Task: estimate the PBEsol result for BaSrIn4O8 (P-31m) (remark: doubtful).
Answer: hole mass (harmonic mean over directions) 3.033 m_e

Task: estimate the r2SCAN result for Cs4BaSr3Bi4 (I-42m).
Answer: hole mass (harmonic mean over directions) 1.093 m_e, highest zone-centre vibration of the computed cell 133.4 cm⁻¹ and energy of mixing from CsSrBi and CsBaBi in the P4/nmm structure 3.698 meV/atom

Q: What does r2SCAN+rVV10 give for TiHfS3Se (P3m1) (remark: doubtful: the gap is so narrow that the bands may be inverted)?
A: The hole mass (harmonic mean over directions) is 0.166 m_e.

Task: estimate the AK13 result for MgSiAsP (I212121).
Answer: hole mass (harmonic mean over directions) 0.454 m_e

Task: estimate the r2SCAN result for KIrTe2 (P-3m1).
Answer: hole mass (harmonic mean over directions) 1.271 m_e

Q: What does LDA give for AgGaTeS (I212121) (remark: doubtful)?
A: The hole mass (harmonic mean over directions) is 0.158 m_e.

Q: What does mBEEF give for MgGe2S2Se (Immm)?
A: The hole mass (harmonic mean over directions) is 0.162 m_e.

Q: What does r2SCAN give for SrSn4Se2S3 (Immm) (remark: doubtful: the gap is so narrow that the bands may be inverted)?
A: The hole mass (harmonic mean over directions) is 0.089 m_e.

Q: What does optB88-vdW give for LaGaSe2 (P21)?
A: The hole mass (harmonic mean over directions) is 0.498 m_e.

Q: What does r2SCAN give for NaHSe (P21/m) (remark: doubtful)?
A: The hole mass (harmonic mean over directions) is 0.707 m_e.

Task: estimate the r2SCAN result for Ga4P2AsSb (I-4).
Answer: hole mass (harmonic mean over directions) 0.201 m_e, shear modulus (Hill average) 48.40 GPa, Young's modulus (Hill average) 118.8 GPa, elastic constant C11 118.6 GPa and elastic constant C12 48.76 GPa

Task: estimate the GLLB-SC result for Pb3SnSSe3 (Cm) (remark: doubtful).
Answer: hole mass (harmonic mean over directions) 0.186 m_e

Q: What does SG4 give for CsRb2LiF4 (Imm2)?
A: The hole mass (harmonic mean over directions) is 4.319 m_e.

Q: What does LDA give for Rb2KInBr4 (P2/m) (remark: doubtful)?
A: The hole mass (harmonic mean over directions) is 1.752 m_e.

Task: estimate the HLE17 result for ordered Bi2Se0.5Te2.5 (C2/m).
Answer: hole mass (harmonic mean over directions) 0.232 m_e

Task: estimate the r2SCAN+D3(BJ) result for AuPS2 (Cm).
Answer: hole mass (harmonic mean over directions) 0.826 m_e

Q: What does r2SCAN give for Ca3MgTe4 (Pm-3m)?
A: The hole mass (harmonic mean over directions) is 0.307 m_e, the shear modulus (Hill average) is 27.02 GPa, the Young's modulus (Hill average) is 66.64 GPa, the highest zone-centre vibration of the computed cell is 183.6 cm⁻¹, the energy of mixing from CaTe and MgTe in the Fm-3m structure is 37.93 meV/atom and the Poisson's ratio (Hill average) is 0.233.

Q: What does optPBE-vdW give for Sn4TeSeS6 (R3m) (remark: doubtful: the gap is so narrow that the bands may be inverted)?
A: The hole mass (harmonic mean over directions) is 0.867 m_e.

Task: estimate the r2SCAN result for YGa2AlN4 (Pmm2).
Answer: hole mass (harmonic mean over directions) 2.229 m_e

Q: What does mTASK give for K2TeBr4I2 (I4/m)?
A: The hole mass (harmonic mean over directions) is 1.213 m_e.

Q: What does SG4 give for RbN3 (R-3m) (remark: doubtful)?
A: The hole mass (harmonic mean over directions) is 2.391 m_e.

Q: What does PBEsol give for Mg3BeSe2Te2 (R3m)?
A: The hole mass (harmonic mean over directions) is 0.470 m_e, the shear modulus (Hill average) is 17.28 GPa, the Young's modulus (Hill average) is 46.08 GPa, the elastic constant C11 is 72.07 GPa and the elastic constant C12 is 32.19 GPa.

Q: What does mBJ give for NaKPdC2 (P3m1) (remark: doubtful)?
A: The hole mass (harmonic mean over directions) is 0.854 m_e.

Q: What does r2SCAN give for MgSbO3 (R-3)?
A: The hole mass (harmonic mean over directions) is 1.933 m_e.